Compound  System  Theory  Work function [eV]
CsCl-type YCu  (110) facet, 9.7 Å thick  GGA-PBEsol  3.26